According to r²SCAN+rVV10, a Cl atom (bonded to Al; accepting an H bond from O; one of 2 alike) of intact adsorbed AlCl3 on amorphous HfO2 with 6.7 OH per nm² (coverage 0.84 per nm²) (remark: one small patch, and a learned potential made the glass; a bond of the surface opens) has a bond distance R(Cl–Al) of 2.13 angstrom, a H-to-acceptor distance in the hydrogen bond received from oxygen of 2.29 angstrom and a z − z(top heavy atom of the adsorbate-free surface) of 1.4 angstrom.

According to r²SCAN+rVV10, a Cl atom (bonded to Al, and to Al of the surface) of intact adsorbed AlMe2Cl on bare a-Al₂O₃ (coverage 0.90 per nm²) (remark: one small patch, and a learned potential made the glass; at best metastable, as a reacted form is lower) has a bond distance R(Cl–Al) of 2.41 angstrom, a bond length between adsorbate Cl and surface Al of 2.25 angstrom and a z − z(top heavy atom of the adsorbate-free surface) of 2.0 angstrom.